Computed values

- bare Ru(0001) surface relative to amorphous SiO2 with 4.1 OH nm⁻², initial uptake of AlCl3 after the inhibitor (dimethylamino)trimethylsilane (100 Pa; a full layer wherever it stays), precursor gas at 10 Pa: transition-state theory on optB88-vdW//r²SCAN+rVV10 (no better than guessing on published processes) (remark: r2SCAN+rVV10 missed its lab check on sticking probabilities; first steps on ideal surfaces, not a film's selectivity; one patch of a glass that a learned potential made; the limits are for a further step that takes 1 s or no time; the reference surface relaxed to a lower form; the slab has a lower form; this approach missed its lab check on selectivity; uptake on Ru(0001) is rough; uptake on SiO2 may be too high) lower limit of log10 of the uptake-rate ratio Ru(0001)/SiO2 at 150 °C 3.3, lower limit of log10 of the uptake-rate ratio Ru(0001)/SiO2 at 250 °C 3.0, upper bound for the uptake rate on Ru(0001) relative to that on SiO2, as log10, at 150 °C 8.3, upper bound for the uptake rate on Ru(0001) relative to that on SiO2, as log10, at 250 °C 7.7